Compound	Functional	Remark	Gibbs free energy change on adsorption (harmonic) at 200 °C and 10 Pa [eV]	Gibbs free energy change on adsorption (harmonic) at 300 °C and 10 Pa [eV]	Gibbs free energy change on adsorption (harmonic) at 400 °C and 10 Pa [eV]
Al(N(CH3)2)2Cl adsorbed on the Al/Sc-terminated Al3Sc(111) surface	rev-vdW-DF2	this method missed its lab check on binding energies	-0.60	-0.29	0.02